First-principles data

Q: What does r²SCAN give for YLaP2 (R-3m)?
A: The ΔHf is -1.83 eV per atom.

Q: What does r²SCAN give for Bi3Ba2Rb2 (I213)?
A: The magnetization M is 0.00 μB per atom.

Task: estimate the HSE06 result for Fe3Ni3O8 (R-3m).
Answer: HSE06 band gap 0.00 eV

Q: What does r²SCAN give for Mn2KP2 (I4/mmm)?
A: The magnetization M is 0.00 μB per atom.